Computed values

- cubic Co28Al in I-43m, #217, dilute Bi solute: r2SCAN solution energy of Bi relative to its pure element 2.13 eV, enthalpy of dissolution per Bi atom at saturation 2.13 eV, ΔV per Bi atom 10.1 Å^3